SCAN0 run on orthorhombic Sc2GaN3 in Pmmm, on the lattice of Sc2InN3 finished: calculated Eg = 2.55 eV
mTASK run on tetragonal ZnGa2ZrN4 in I-4 finished: calculated Eg = 3.58 eV